Calculated properties

Ge (germanium) (Fd$\bar{3}$m), ordered alloy formed by replacing 1 out of every 16 Ge atoms with S, R3m Ge$_{15}$S cell, zero net charge, [111] tensile loading, transverse and shear stresses relaxed
functional: DFT-r2SCAN
lateral strain ε$_{lat}$ normal to the plane containing the load axis and [1$\bar{1}$0] at 1% longitudinal tensile strain: -0.2 %
lateral strain ε$_{lat}$ normal to the plane containing the load axis and [1$\bar{1}$0] at 2.5% longitudinal tensile strain: -0.7 %
lateral strain ε$_{lat}$ normal to the plane containing the load axis and [1$\bar{1}$0] at 5% longitudinal tensile strain: -1.2 %
lateral strain ε$_{lat}$ normal to the plane containing the load axis and [1$\bar{1}$0] at 7.5% longitudinal tensile strain: -1.5 %
lateral strain ε$_{lat}$ normal to the plane containing the load axis and [1$\bar{1}$0] at 10% longitudinal tensile strain: -1.8 %
lateral strain ε$_{lat}$ normal to the plane containing the load axis and [1$\bar{1}$0] at 12.5% longitudinal tensile strain: -2.1 %